Calculated properties

Compound  Symmetry  System  Functional  Remark  Result
W₂SeS₃  Pm  N-for-Se substitution, in the growth that favours it most  r2SCAN+rVV10 with HSE06 band edges  -  ΔE_f(q = 0) with the Fermi energy at the VBM 1.43 eV; ΔE_f(q = -1) with the Fermi energy at the VBM 1.52 eV
pyrope (Mg₃Al₂Si₃O₁₂)  -  F-for-O substitution, in the growth that favours it most  r2SCAN with HSE06 band edges  -  ΔE_f(q = +1) with the Fermi energy at the VBM -2.99 eV; ΔE_f(q = 0) with the Fermi energy at the VBM 3.25 eV; ΔE_f(q = -1) with the Fermi energy at the VBM 8.32 eV
Ba3MgTa2O9  P-3m1  Ti on Ta's site, in the growth that favours it most  r2SCAN with HSE06 band edges  -  ΔE_f(q = +1) with the Fermi energy at the VBM 0.31 eV; ΔE_f(q = 0) with the Fermi energy at the VBM 0.95 eV; ΔE_f(q = -1) with the Fermi energy at the VBM 1.92 eV
MgZnSn2As4  I-4  O on As's site, in the growth that favours it most  r2SCAN+rVV10 with HSE06 band edges  further charges may be stable  ΔE_f(q = +1) with the Fermi energy at the VBM 2.56 eV; ΔE_f(q = 0) with the Fermi energy at the VBM 3.16 eV; ΔE_f(q = -1) with the Fermi energy at the VBM 3.71 eV
CdZn₄Te₄Se  Imm2  Cd vacancy defect, in the growth that favours it most  r2SCAN+rVV10 with HSE06 band edges  further charges may be stable  ΔE_f(q = +2) with the Fermi energy at the VBM 2.24 eV; ΔE_f(q = -1) with the Fermi energy at the VBM 2.05 eV; ΔE_f(q = -2) with the Fermi energy at the VBM 2.71 eV
ZrSnF6  P2/c  Sb on Sn's site, in the growth that favours it most  r2SCAN+rVV10 with HSE06 band edges  further charges may be stable  ΔE_f(q = +1) with the Fermi energy at the VBM -1.87 eV
TiFeIrAl intermetallic  F4̄3m  Fe vacancy defect, in the growth that favours it most  r2SCAN with HSE06 band edges  further charges may be stable  ΔE_f(q = -2) with the Fermi energy at the VBM 1.55 eV
Cu2CdSiTe2S2  Fmm2  Li on Cd's site, in the growth that favours it most  r2SCAN with HSE06 band edges  -  ΔE_f(q = 0) with the Fermi energy at the VBM 0.39 eV; ΔE_f(q = -1) with the Fermi energy at the VBM 0.44 eV
2H-MoSe2  P63/mmc  Nb on Mo's site, in the growth that favours it most  r2SCAN+rVV10 with HSE06 band edges  The perfect crystal gains by a distortion that a defect or a carrier set off in another calculation, so it is probably unstable at 0 K, and these numbers are for the undistorted form  ΔE_f(q = 0) with the Fermi energy at the VBM 0.42 eV; ΔE_f(q = -1) with the Fermi energy at the VBM 0.51 eV
SrTe2F10  C2/c  F vacancy, site 8f at 0.06 0.25 0.55, in the growth that favours it most  r2SCAN+rVV10 with HSE06 band edges  further charges may be stable  ΔE_f(q = +1) with the Fermi energy at the VBM -2.36 eV
Cu₆Zn₃Sn₃Se₄S₈  Cm  S vacancy defect, site 2a at 0.03 0 0.08, in the growth that favours it most  r2SCAN with HSE06 band edges  further charges may be stable  ΔE_f(q = 0) with the Fermi energy at the VBM 1.20 eV
zinc-blende GaAs  F-43m  Se on As's site, in the growth that favours it most  r2SCAN with HSE06 band edges  further charges may be stable  ΔE_f(q = +1) with the Fermi energy at the VBM -0.29 eV; ΔE_f(q = 0) with the Fermi energy at the VBM 1.05 eV